First-principles data

formula & symmetry & theory & formation enthalpy [eV per atom] \\
\hline
hexagonal GdMgAu & P6̄2m, hexagonal & PBE & -0.69 \\
tetragonal La₂TiTaN₅ & P4mm, tetragonal & r2SCAN & -1.61 \\